When a (101̄0) slab of Cd₃Hg₃S₃TeSe₂ (space group P31m, trigonal) (6.4 Å film) is calculated with GGA-PBE, the calculated smallest direct gap is 1.524 eV. We ran WC on a (112̄0) slab of Ga₂CO (space group R3m, rhombohedral) (6.6 Å film) (remark: doubtful: the gap is so narrow that the bands may be crossed or inverted) and found that its calculated smallest direct gap is 0.271 eV.